## AuCu5 (space group P-62m), (10-10) surface, 11.7 Å film
EAM (force field) results
γ_surf: 1.56 J/m^2

## Hf3ZrFe4 (space group P4/mmm), (110) surface, 4.4 Å film
HSE06 results
remark: doubtful: it includes the strain energy of another functional's geometry
γ_surf: 1.62 J/m^2

## Hf5SnSb2 (space group I4/mcm), (101) surface, 5.0 Å film
SevenNet-l3i5 (machine-learned potential) results
γ_surf: 0.85 J/m^2

## ZrPtGa2 (space group Pnma), (001) surface, 19.7 Å film
vdW-DF3-opt2 results
remark: doubtful: it includes the strain energy of another functional's geometry
γ_surf: 1.99 J/m^2

## Tl2ZnSiTe4 (space group I-42m), (100) surface plane, 8.3-Å-thick slab
GGA-PBEsol results
γ_surf: 0.20 J/m^2

## Ag2GeTe3 (space group Cmc21), (110) surface plane, 19.8-Å-thick slab
r²SCAN+SOC results
remark: doubtful: it includes the strain energy of another functional's geometry
γ_surf: 0.21 J/m^2

## GaAlNAs (space group Pmn21), (100) surface, 5.2 Å film
r²SCAN+D4 results
γ_surf: 1.07 J/m^2

## TiAgZnIn (space group P4mm), (110) surface plane, 6.3-Å-thick slab
PET-MAD-S 1.6 (machine-learned potential) results
γ_surf: 1.22 J/m^2

## wurtzite CdO, (11-20) surface plane, 3.6-Å-thick slab
r²SCAN results
remark: doubtful: it includes the strain energy of another functional's geometry
γ_surf: 0.87 J/m^2
observed: CdO (Fm-3m): mean surface energy = 0.5 J/m² (rough surface enthalpy from heat of dissolution of powder, heat of solution calorimetry)

## CoNiB (space group Fdd2), (010) surface plane, 4.6-Å-thick slab
r²SCAN results
remark: doubtful: it includes the strain energy of another functional's geometry
γ_surf: 2.34 J/m^2

## AgHS (space group Ama2), (110) surface plane, 4.3-Å-thick slab
r²SCAN results
γ_surf: 0.14 J/m^2

## LaAuInGa2 (space group Imm2), (100) surface, 8.7 Å film
N12 results
γ_surf: 0.96 J/m^2

## Cd4HgSTe4 (space group R3m), (11-20) surface, 6.8 Å film
HSE06 results
γ_surf: 0.22 J/m^2

## NaAlI4 (space group I-4), (100) surface plane, 10.7-Å-thick slab
PET-OMAD-S (machine-learned potential) results
γ_surf: 0.01 J/m^2

## NaCl-type SrS, (110) surface plane, 6.3-Å-thick slab
GGA-PBEsol results
γ_surf: 0.96 J/m^2

## CuAlF6 (space group R-3), (11-20) surface plane, 9.7-Å-thick slab
SevenNet-l3i5 (machine-learned potential) results
γ_surf: 0.42 J/m^2

## Nb5Ga3 (space group I4/mcm), (101) surface plane, 4.5-Å-thick slab
r²SCAN+SOC results
remark: doubtful: it includes the strain energy of another functional's geometry
γ_surf: 2.09 J/m^2

## YbH2O2Cl (space group P21/m), (010) surface, 5.3 Å film
GGA-PBEsol results
γ_surf: 0.58 J/m^2

## HfNb3CN2 (space group Imm2), (010) surface, 11.1 Å film
r²SCAN results
γ_surf: 1.75 J/m^2

## CaZrP (space group P4/nmm), (100) surface plane, 6.2-Å-thick slab
r²SCAN+SOC results
remark: doubtful: it includes the strain energy of another functional's geometry
γ_surf: 1.29 J/m^2

## HfPt7 (space group I4/mmm), (100) surface, 5.9 Å film
r²SCAN+SOC results
remark: doubtful: it includes the strain energy of another functional's geometry
γ_surf: 2.24 J/m^2

## Pd8AuSn6 (space group R-3), (0001) surface, 10.9 Å film
GGA-PBEsol results
γ_surf: 0.72 J/m^2

## AuCu2Zn (space group Pmm2), (110) surface plane, 6.5-Å-thick slab
HSE06 results
remark: doubtful: it includes the strain energy of another functional's geometry
γ_surf: 1.00 J/m^2

## Sc4Ag2InAl (space group R-3m), (10-10) surface, 4.2 Å film
r²SCAN+D3(BJ)-ATM results
remark: doubtful: it includes the strain energy of another functional's geometry
γ_surf: 1.55 J/m^2

## RhAsP (space group P21/c), (010) surface, 11.8 Å film
LDA results
remark: doubtful: it includes the strain energy of another functional's geometry
γ_surf: 1.75 J/m^2

## Ba2CaB2S6 (space group C2/m), (100) surface plane, 14.9-Å-thick slab
PBEsol+D3 results
remark: doubtful: it includes the strain energy of another functional's geometry
γ_surf: 0.67 J/m^2

## AgCu2AuSn2 (space group Cmcm), (010) surface, 12.6 Å film
HISS results
remark: doubtful: it includes the strain energy of another functional's geometry
γ_surf: 0.60 J/m^2

## CdGa2GeO6 (space group C2/c), (001) surface plane, 5.2-Å-thick slab
HSE06 results
remark: doubtful: it includes the strain energy of another functional's geometry
γ_surf: 0.87 J/m^2

## β-Ge3N4 (space group P63/m), (10-10) surface plane, 13.9-Å-thick slab
GGA-PBEsol results
γ_surf: 1.67 J/m^2

## HfPdAgAl (space group F-43m), (110) surface plane, 9.1-Å-thick slab
rev-vdW-DF2 results
γ_surf: 1.59 J/m^2

## Fe2Pt2Pd5 (space group C2/m), (010) surface plane, 5.7-Å-thick slab
HSE06 results
remark: doubtful: it includes the strain energy of another functional's geometry
γ_surf: 1.75 J/m^2

## W2MoN3 (space group P-6m2), (11-20) surface plane, 8.5-Å-thick slab
r²SCAN+rVV10 results
remark: doubtful: it includes the strain energy of another functional's geometry
γ_surf: 2.28 J/m^2